Calculated properties

- F5SrV (#15): r2SCAN magnetic moment 0.00 μB per atom